DFT results

La2MnIr3Si4 (C222), Al substituting for Si (AlSi) (site 3 of 3), 1 in 12 by HISS → DOS within ~0.4 eV of EF 0.436 states/eV per atom, spin polarisation in the vicinity of the Fermi level 3.97 %, M_tot per cell 11.61 μB, largest on-site spin moment 4.052 μB
PtNiGe (P4/nmm) by HSE12s → DOS within ~0.4 eV of EF 0.126 states/eV per atom
SrCaCu2P2 (P-3m1), neutral Ca vacancy (VCa), 24-atom cell by r2SCAN+rVV10 → DOS within ~0.4 eV of EF 0.208 states/eV per atom
Pt2CuAl (P4/mmm) by DFT-LDA → DOS within ~0.4 eV of EF 0.208 states/eV per atom
Gd3Ni3AlGa2 (Amm2) by r²SCAN → DOS within ~0.4 eV of EF 0.656 states/eV per atom, spin polarisation in the vicinity of the Fermi level 3.25 %, largest on-site spin moment 6.887 μB
Sr2NiO3Cl (P4/nmm) by r2SCAN+rVV10 → DOS within ~0.4 eV of EF 0.261 states/eV per atom, spin polarisation in the vicinity of the Fermi level 53.36 %, largest on-site spin moment 0.934 μB
V4InC2Sb (P-6m2) by HISS → DOS within ~0.4 eV of EF 0.411 states/eV per atom
Pt7Sn (Fm-3m), Zn substituting for Sn, 1 in 4 by r2SCAN+SOC → DOS within ~0.4 eV of EF 0.927 states/eV per atom
La2AuZnSi2 (P-6m2) by r2SCAN+SOC → DOS within ~0.4 eV of EF 0.610 states/eV per atom
MgCu2 (P63/mmc) by r2SCAN+rVV10 → DOS within ~0.4 eV of EF 0.358 states/eV per atom
MoCrC2 (P-3m1), Mn substituting for Cr (MnCr) (site 1 of 2), 1 in 8 by DFT-LDA → DOS within ~0.4 eV of EF 0.486 states/eV per atom
TiRh3 (Pm-3m), Ga substituting for Ti, 1 in 8 by r²SCAN → DOS within ~0.4 eV of EF 0.819 states/eV per atom
Ru3Pd2Ni3Ge8 (Pm) by DFT-LDA → DOS within ~0.4 eV of EF 0.338 states/eV per atom
Pt3Ag (C2/m) by HSE → DOS within ~0.4 eV of EF 0.713 states/eV per atom
HfV8Mo3 (P3m1), Ta substituting for vanadium (Ta_V) (site 4 of 4), 1 in 24 by HISS → DOS within ~0.4 eV of EF 0.408 states/eV per atom
TiRh4Zn2Al (P4/mmm), neutral Ti vacancy (VTi), 32-atom cell by r2SCAN+rVV10+SOC → DOS within ~0.4 eV of EF 0.369 states/eV per atom